Computed values

Tersoff (force field) predicts that tetragonal ordered Ge0.75Si0.25 (P-4m2) (+1.5% shear deformation between [100] and [001]) has an E_strained − E_unstrained of 1.048 meV/atom and a shear stress of 1.022 GPa.
PET-OMAD-S (machine-learned potential) gives LiScAs2O7 (C2) (+2.4% uniaxial strain along [100]) an E_strained − E_unstrained of 2.133 meV/atom and a uniaxial stress σ (positive in tension) of 2.262 GPa.
PET-OMat-S (machine-learned potential) predicts that orthorhombic ordered In0.5Ga0.5N (Pmn2_1) (under biaxial strain of +2% in the (001) plane, other dimensions fixed) has an E_strained − E_unstrained of 11.40 meV/atom and a mean in-plane stress σ∥ (positive = tensile) of 6.298 GPa.
MACE-MPA-0 (machine-learned potential) gives orthorhombic ordered Hf0.25Zr0.75O2 (Pmm2) (-1.6% axial strain in the [010] direction) an E_strained − E_unstrained of 1.560 meV/atom and a uniaxial stress σ (positive in tension) of -2.710 GPa.
PET-MAD-S 1.6 (machine-learned potential) gives GaN (gallium nitride) (under biaxial strain of +3% in the (11-20) plane, other dimensions fixed) an E_strained − E_unstrained of 27.57 meV/atom and a mean in-plane stress σ∥ (positive = tensile) of 12.17 GPa.
PET-OMat-S+D3(BJ) (machine-learned potential) predicts that orthorhombic ordered Hf0.75Zr0.25O2 (Pmm2) (under biaxial strain of +3% in the (010) plane, other dimensions fixed) has an E_strained − E_unstrained of 22.09 meV/atom and a mean in-plane stress σ∥ (positive = tensile) of 9.652 GPa.
DFT (PBEsol) predicts that cubic Zr3Sc (Pm-3m) (+3.38% shear deformation between [110] and [001]) (remark: doubtful: it includes the strain energy of another functional's geometry) has an E_strained − E_unstrained of 3.533 meV/atom.
GFN1-xTB (tight binding) predicts that monoclinic ordered WSe1.25S0.75 (Cm) (-1.2% (100) biaxial strain) has an E_strained − E_unstrained of 3.653 meV/atom and a mean in-plane stress σ∥ (positive = tensile) of -2.731 GPa.
SevenNet-0+D3(BJ) (machine-learned potential) gives Pb2HfTiO6 (Pmm2) (-0.5% biaxial strain in the (100) plane) an E_strained − E_unstrained of 0.472 meV/atom and a mean in-plane stress σ∥ (positive = tensile) of -1.133 GPa.
GFN1-xTB (tight binding) predicts that Cu (Fm-3m) (+2% biaxial strain in the (001) plane) has an E_strained − E_unstrained of 2.005 meV/atom and a mean in-plane stress σ∥ (positive = tensile) of 1.041 GPa.
rigid-ion Morse (force field) gives Mg2TiSiO6 (R3) (-1.2% uniaxial strain along [11-20]) an E_strained − E_unstrained of 1.200 meV/atom and a uniaxial stress σ (positive in tension) of -3.373 GPa.
PET-MAD-S 1.6 (machine-learned potential) gives orthorhombic ordered Ba0.5Sr0.5TiO3 (Imm2) (+1.2% axial strain in the [100] direction) an E_strained − E_unstrained of 1.194 meV/atom and a uniaxial stress σ (positive in tension) of 2.543 GPa.
DFT (PBE) predicts that cubic BaPbTiSnO6 (F-43m) (+2.4% axial strain in the [001] direction) has an E_strained − E_unstrained of 4.423 meV/atom and a uniaxial stress σ (positive in tension) of 4.303 GPa.
DFT (PBEsol) predicts that orthorhombic ordered TiSi0.5Ge0.5 (Pmma) (+2% (010) biaxial strain) (remark: doubtful) has an E_strained − E_unstrained of 3.740 meV/atom.
DFT (LDA) gives monoclinic ordered MoS1.5Se0.5 (P2_1/m) (-2.4% (001) biaxial strain) an E_strained − E_unstrained of 18.98 meV/atom and a mean in-plane stress σ∥ (positive = tensile) of -7.435 GPa.
PET-OMAD-S (machine-learned potential) predicts that Si2CGe (P3m1) (-1% biaxial strain in the (0001) plane) has an E_strained − E_unstrained of 1.330 meV/atom and a mean in-plane stress σ∥ (positive = tensile) of -1.546 GPa.
DFT (LDA) gives Ta2O5 (C2/m) (-1% biaxial strain in the (001) plane) an E_strained − E_unstrained of 3.892 meV/atom and a mean in-plane stress σ∥ (positive = tensile) of -4.370 GPa.
revPBE predicts that K10N3I (P-6m2) (+1.2% uniaxial strain along [0001]) has an E_strained − E_unstrained of 0.381 meV/atom and a uniaxial stress σ (positive in tension) of 0.237 GPa.
DFT (PBEsol) gives an ultrathin sheet of C (carbon) (+4% in-plane uniaxial strain perpendicular to the shortest lattice vector, other dimensions fixed) an E_strained − E_unstrained of 43.26 meV/atom and a σ2D (uniaxial, tensile positive) of 12.82 N/m.
GFN1-xTB (tight binding) gives rhombohedral ordered Sn0.2Si0.8 (R3m) (+2.4% (0001) biaxial strain) an E_strained − E_unstrained of 11.72 meV/atom and a mean in-plane stress σ∥ (positive = tensile) of 3.158 GPa.
PET-OMat-S (machine-learned potential) gives monoclinic ordered NbAs0.5P0.5 (Pc) (-1.5% (001) biaxial strain) an E_strained − E_unstrained of 7.467 meV/atom and a mean in-plane stress σ∥ (positive = tensile) of -4.805 GPa.
Stillinger-Weber (force field) predicts that tetragonal ordered ZnS0.5Se0.5 (P-4m2) (+3% (100) biaxial strain) has an E_strained − E_unstrained of 15.00 meV/atom and a mean in-plane stress σ∥ (positive = tensile) of 3.688 GPa.
SevenNet-l3i5 (machine-learned potential) gives tetragonal Pb4SnS3Te2 (I4mm) (under biaxial strain of +3% in the (001) plane, other dimensions fixed) an E_strained − E_unstrained of 17.60 meV/atom and a mean in-plane stress σ∥ (positive = tensile) of 2.877 GPa.
PET-OMat-S (machine-learned potential) gives rhombohedral Hf2W2C3 (R-3m) (+1.5% axial strain in the [0001] direction) an E_strained − E_unstrained of 2.566 meV/atom and a uniaxial stress σ (positive in tension) of 4.407 GPa.
MACE-MPA-0 (machine-learned potential) predicts that hexagonal Pd6GeSi2 (P-6) (under biaxial strain of +3% in the (0001) plane, other dimensions fixed) has an E_strained − E_unstrained of 25.82 meV/atom and a mean in-plane stress σ∥ (positive = tensile) of 8.424 GPa.
EDIP (force field) gives zinc-blende silicon carbide (+1% (111) biaxial strain) an E_strained − E_unstrained of 3.253 meV/atom and a mean in-plane stress σ∥ (positive = tensile) of 4.959 GPa.
MACE-MPA-0 (machine-learned potential) gives tetragonal LiLaIn6 (P4/mmm) (uniaxial [110] strain of +3%, laterally clamped) an E_strained − E_unstrained of 4.028 meV/atom and a uniaxial stress σ (positive in tension) of 1.625 GPa.
GFN1-xTB (tight binding) gives tetragonal ordered AlP0.75As0.25 (P-4m2) (under biaxial strain of +2.25% in the (001) plane, other dimensions fixed) an E_strained − E_unstrained of 9.666 meV/atom and a mean in-plane stress σ∥ (positive = tensile) of 2.870 GPa.
DFT (PBE) gives monoclinic Ti2HfO5 (Cm) (+2.4% (001) biaxial strain) (remark: doubtful: it includes the strain energy of another functional's geometry) an E_strained − E_unstrained of 0.869 meV/atom.
MACE-MPA-0 (machine-learned potential) predicts that trigonal AlBN2 (P3m1) (-2.4% (0001) biaxial strain) has an E_strained − E_unstrained of 16.34 meV/atom and a mean in-plane stress σ∥ (positive = tensile) of -13.66 GPa.
PET-MAD-S 1.6 (machine-learned potential) predicts that monoclinic Ag5CuSn2 (Pm) (+2.4% (001) biaxial strain) has an E_strained − E_unstrained of 5.260 meV/atom and a mean in-plane stress σ∥ (positive = tensile) of 1.915 GPa.
SevenNet-l3i5 (machine-learned potential) predicts that rhombohedral LiAgCl2 (R-3m) (+1.6% axial strain in the [1-100] direction) has an E_strained − E_unstrained of 0.449 meV/atom and a uniaxial stress σ (positive in tension) of 0.448 GPa.